[SevenNet-0 (machine-learned potential)] AgNaBeF4 (P63, no. 173): E_form = -2.41 eV atom⁻¹
[MACE-MPA-0 (machine-learned potential)] HfSiS (P4/nmm, no. 129), biaxial ε∥ = +1%, (001) plane: ΔE vs. the undeformed cell = 3.271 meV atom⁻¹, direction-averaged in-plane stress σip (positive for tension) = 3.129 GPa
[LDA] ordered W0.5Mo0.5 (R-3m, no. 166): electronic density of states near the Fermi level (within about 0.2 eV) = 0.761 states/eV per atom, mean Fermi velocity ⟨vF⟩ = 7.017 10⁵ m/s, relative energy E_rel vs. the CsCl-type polymorph = 409.2 meV atom⁻¹
[HSE06@PBE] Pb3Cd2Se5 (C2/m, no. 12): theoretical bandgap energy = 0.89 eV
[PET-OMat-S (machine-learned potential)] ordered W0.2Mo0.8 (I4/m, no. 87), biaxial ε∥ = +1.5%, (100) plane: V/N = 16.1 Å^3/atom
[SevenNet-l3i5 (machine-learned potential)] Mg4PdZn (C2/m, no. 12), [010] axis strained by +1%, remaining dimensions unchanged (remark: doubtful: it relaxed to a cell whose proportions differ from the given one's by over 8%): ΔE vs. the undeformed cell = 0.425 meV atom⁻¹, stress along the uniaxial loading direction (positive for tension) = 0.717 GPa
[RPBE] Ta2N (P-3m1, no. 164): electronic density of states near the Fermi level (within about 0.2 eV) = 0.409 states/eV per atom, mean Fermi velocity ⟨vF⟩ = 6.244 10⁵ m/s
[RPBE] ScBi2TiO6 (R3, no. 146): electronic density of states near the Fermi level (within about 0.2 eV) = 0.233 states/eV per atom